Compound  Space group  Theory  Eg,dir − Eg (HSE06+SOC) [eV]  Eg(HSE06) − Eg(HSE06+SOC) [eV]
Mg1 O3 Sn2  No. 62  HSE06 with spin-orbit coupling  0.41  0.02